First-principles data

GaCuAuLa (No. 160), cell parameters taken from LaNiCuGa | r2SCAN+rVV10 | density of states within about 0.2 eV of the Fermi level 0.639 states/eV per atom | mean Fermi velocity 4.262 10⁵ m/s
TbMn2Si2 (I4/mmm) | PBEsol (remark: not the ground state) | lattice constant a 3.843 Å | lattice constant c 10.18 Å | density 7.181 g/cm³ | mean distance to the nearest neighbour 2.462 Å | mean distance from Mn to its 4 nearest neighbours 2.333 Å; vs measured: a = 3.93, c = 10.468 Å (ThCr2Si2 type, powder, X-ray diffraction)
LuNbO4 (lutetium niobate) (No. 141), at p = 6 GPa | PBEsol | static permittivity 14.0; vs measured: LuNbO4 (C2/c) at ambient pressure: static permittivity = 17.4 (ceramic, microwave frequency (GHz))
SnZnCuNaSe4 (No. 82) | r2SCAN | density 4.746 g/cm³ | mean distance to the nearest neighbour 2.507 Å | lattice constant a 5.938 Å | lattice constant c 11.64 Å | mean distance from the Zn site to its 4 nearest neighbours 2.460 Å
ZnPtHf4 (No. 123) | PBEsol | volume 18.9 Å³/atom
Ag3Zn2Mg3 (No. 189) | OFR2 | density of states within about 0.2 eV of the Fermi level 0.314 states/eV per atom
ZrMgNa2Se4 (No. 10), -0.5% isotropic strain within the (010) plane | HSE06 | calculated band gap 1.50 eV
In2Rh (No. 123) | r2SCAN (remark: without LO-TO splitting) | top optical phonon 209 cm-1
YNbO4 (P21/c) | PBEsol | bulk modulus 180 GPa
CaZr2SeO8 (Cmmm) | r2SCAN | energy of formation -2.54 eV/atom
L12 Zn3Mn | r2SCAN+rVV10 (remark: not the ground state) | density of states within about 0.2 eV of the Fermi level 0.468 states/eV per atom | mean Fermi velocity 6.677 10⁵ m/s | spin polarisation near the Fermi level -43.15 % | largest spin moment on one atom 3.598 μB; vs measured: Zn3Mn (α): ordered moment = 2.5 μB (for Mn, neutron diffraction)
2H-tungsten ditelluride, +0.8% isotropic strain within the (0001) plane | LDA | calculated smallest direct gap 0.980 eV
AuLuSrS3 (No. 63) | PBEsol | mean electron mass 0.25 m_e
In3MgBa2 (No. 8), +1.5% isotropic strain within the (001) plane | PBEsol | lowest optical phonon at the zone centre (negative if imaginary) 57.57 cm⁻¹
Ag2CdSnSe2S2 (Pm) | PBEsol | transverse speed of sound in a polycrystal 1.456 km/s | elastic Debye temperature 166.7 K
Ga2IrRu (No. 225) | HISS | calculated band gap 0.00 eV
AlMoNbAg (No. 99) | LAK | volume 17.8 Å³/atom
FeCo2Pt (P4/mmm) | LDA | density of states within about 0.2 eV of the Fermi level 1.131 states/eV per atom | mean Fermi velocity 2.972 10⁵ m/s | spin polarisation near the Fermi level -42.30 % | largest spin moment on one atom 2.700 μB
ordered LaGaTe0.5Se1.5 (No. 6) | PBEsol | volume 24.9 Å³/atom
HfZr3O8 (P1) | r2SCAN | energy of formation -3.76 eV/atom
IrNaF6 (No. 148), uniaxial ε_[1-100] = +3%, ε_⊥ = 0 | PBEsol (remark: doubtful: it relaxed to a cell whose proportions differ from the given one's by over 8%) | lowest optical phonon at the zone centre (negative if imaginary) 41.29 cm⁻¹
MgZnO2 (P-4m2), +1% uniaxial strain along [001] | PBEsol | volume 11.8 Å³/atom
InScN2 (I-42d) | DD-RSH-CAM | calculated smallest direct gap 3.563 eV
Al3Ni2 (No. 194) | HSE06 | calculated band gap 0.00 eV
AlScSb2S6 (No. 160) | MS1 | calculated band gap 1.24 eV
ordered Cd0.5Zn0.5S0.75Se0.25 (No. 160) | PET-OMat-S+D3(BJ) (machine-learned potential) | energy of formation -0.70 eV/atom
ZnIr2Zr (No. 123) | PBEsol | lowest optical phonon at the zone centre (negative if imaginary) 122.1 cm⁻¹ | resistivity from phonons at 300 K (in the basal plane) 10.43 μΩ cm | resistivity from phonons at 300 K (along c) 6.966 μΩ cm | electron-phonon coupling constant λ 0.125 | electrons' mean free path at 300 K 26.01 nm
SrAuGe3 (I4mm) | PBEsol | calculated band gap 0.00 eV
ZrNbF6 (Fm-3m) | PBEsol | volume 17.7 Å³/atom
Zn2Au2Ba3As4 (No. 164), ε_[1-100] = +1.5%, uniaxial | SevenNet-l3i5 (machine-learned potential) | lowest optical phonon at the zone centre (negative if imaginary) 27.99 cm⁻¹
V2BaP2 (No. 139) | PET-OMat-S (machine-learned potential) | bulk modulus 81 GPa
Zn3BeO4 (No. 121) | PBEsol | lowest optical phonon at the zone centre (negative if imaginary) 138.2 cm⁻¹ | mean electronic relative permittivity 4.365 | long-wavelength refractive index (mean over directions) 2.089 | birefringence (extraordinary less ordinary index) -0.004